{"formula": "c-In2O3", "case": "nearest-neighbor F_{O}–V_{In} pair, charge -1, spin 1/2, on the In site with 6 O at a mean 2.19 Å, about C1 symmetry", "xc": "PBEsol on HSE06 geometries", "remark": "this charge is never the stable one", "total fluorine spin population [electrons]": 0.00, "total indium spin population [electrons]": -0.02, "total oxygen spin population [electrons]": 1.02}
{"formula": "Si3Ge (P-4m2) with Ga on 3.12% of the Ge sites (3.8×10²⁰ cm⁻³)", "case": "ordered alloy, periodic array of neutral dopants, at the undoped r2SCAN lattice, no spin-orbit coupling", "xc": "LAK on r²SCAN geometries", "remark": "the same calculation in HSE06 missed its lab check", "plasma effective mass of holes (undoped host, rigid bands, same carrier density) [m0]": 0.340, "unscreened free-carrier plasma energy from rigid emptying of the undoped host's valence bands to the same hole concentration [eV]": 1.24}
{"formula": "hydroxylated monoclinic ZrO2(-111) with 4.5 bridging OH nm⁻²", "case": "reaction C5H7O2* + H2O → Hacac + OH* at a full inhibitor layer of acetylacetone (enol) (bound by Hacac + OH* → C5H7O2* + H2O; 3.0 per nm²), 1.33 nm² cell, gas at 10 Pa", "xc": "transition-state theory on ωB97M-V//r²SCAN+rVV10", "remark": "r2SCAN+rVV10 missed its lab check on layers' densities and losses; an upper limit; the loss may only thin the layer", "base-10 logarithm of the per-site net rate in s⁻¹ at 150 °C, assuming no competing reactions": -9.5, "base-10 logarithm of the per-site net rate in s⁻¹ at 250 °C, assuming no competing reactions": -7.7, "base-10 logarithm of the per-site net rate in s⁻¹ at 350 °C, assuming no competing reactions": -6.4, "base-10 logarithm of the per-site net rate in s⁻¹ at 450 °C, assuming no competing reactions": -5.4}
{"formula": "P21/c monoclinic phase of Hf0.5Zr0.5O2 with Yb dopants at 6.25% of cation sites and charge-neutralizing O vacancies at 1.56% of sites", "case": "stress-free, one quasi-random Hf15Zr15Yb2O63 cell", "xc": "LDA", "remark": "not checked against measurements; 4f levels left out", "calculated bandgap (counting any defect levels) [eV]": 3.36}
{"formula": "rhombohedral Bi", "sg": "#166", "case": "cleavage along the (01-12) plane, A7 structure, cut between atomic planes 3.07 Å apart", "xc": "r²SCAN", "decohesion stress at 0.15 Å opening without atomic relaxation [GPa]": 3.73, "decohesion stress at 0.3 Å opening without atomic relaxation [GPa]": 5.69, "decohesion stress at 0.45 Å opening without atomic relaxation [GPa]": 6.50, "decohesion stress at 0.55 Å opening without atomic relaxation [GPa]": 6.62, "decohesion stress at 0.6 Å opening without atomic relaxation [GPa]": 6.59, "decohesion stress at 0.8 Å opening without atomic relaxation [GPa]": 6.09}
{"formula": "Ti-substituted Hf0.5Zr0.5O2 (monoclinic, P21/c) with a Ti cation fraction of 12.5%", "case": "clamped to the polar phase's (001) plane at 0% biaxial strain, in its own lowest orientation, one quasi-random Hf14Zr14Ti4O64 cell", "xc": "r²SCAN+rVV10", "mean Bader net atomic charge on titanium [e]": 2.35, "mean Bader net atomic charge on hafnium [e]": 2.72, "mean Bader net atomic charge on zirconium [e]": 2.68, "mean Bader net atomic charge on oxygen [e]": -1.33}
{"formula": "one rhenium atom on a free-standing graphene sheet with a single carbon vacancy", "xc": "r²SCAN+rVV10", "remark": "this method missed its lab check; a second code binds it more weakly", "binding strength at the deepest site, measured from the isolated atom (positive if bound) [eV]": 8.13, "ETS − E_free atom for penetration through the sheet [eV]": -4.46}
{"formula": "hydroxylated m-HfO2(-111) surface (OH coverage: 2.3 nm⁻² terminal, 2.3 nm⁻² bridging)", "case": "band of the bend of OH bonded to two Hf (mixed with the rock of CH3 bonded to Si; the lower in wavenumber of 2 such; one mode per cell) at the reacting site after the step O-H* + SiMe3Cl → O-SiMe3* + HCl, 1.3 nm² cell", "xc": "r²SCAN+rVV10", "remark": "not checked against measurements; the product may have lower forms", "IR band intensity per simulation cell (electric field along the surface normal) [km/mol]": 0.1}
{"formula": "Mn segregated at the Σ3 (112)[1-10] symmetric tilt grain boundary in fcc Cu", "case": "one solute atom per 0.63 nm²", "xc": "RPBE", "remark": "only its sign in r2SCAN was checked against measurements", "Rice-Wang embrittlement energy per solute atom, signed negative for embrittlers and positive for cohesion enhancers, solute at its lowest-energy site on either fracture surface [eV]": 0.15}
{"formula": "F on O's site in amorphous Ga2O3", "case": "at an O site originally bonded to Ga at 1.83 Å, Ga at 1.91 Å, Ga at 1.92 Å", "xc": "HSE06 (relaxed in HSE06)", "remark": "a learned potential made the glass; not checked against measurements; one site in one model", "V_O filling energy per ½F2 (charge 0 vacant, +1 occupied, εF at the CBM, negative if energy is released) [eV]": -3.36, "V_O filling energy per ½F2 (charge +2 vacant, +1 occupied, εF at the CBM, negative if energy is released) [eV]": -4.77}
{"formula": "zincblende InP", "sg": "#216", "case": "P_{i} defect, charge 0, spin 1/2, about Cs symmetry, nucleus: P with 4 In at 2.55 to 2.58 Å, 3.4 Å from the atom with the most spin, mean of 2 alike", "xc": "r²SCAN on HSE06 geometries", "remark": "the isotropic part lacks core polarization", "isotropic ³¹P hyperfine coupling constant [MHz]": 86.1, "³¹P dipolar HFC A_dip (A∥ = A_iso + 2A_dip) [MHz]": 7.00}
{"formula": "non-crystalline InGaZnO4 formed by cooling at 270 kelvin per picosecond", "case": "O atom (bonded to 1 In and 2 Ga at 1.82 to 2.09 Å), defect-free, quenched sample 6", "xc": "r²SCAN with semicore states", "remark": "such values missed their lab check; a learned potential made the glass", "¹⁷O QCC (C_Q) [MHz]": 5.29}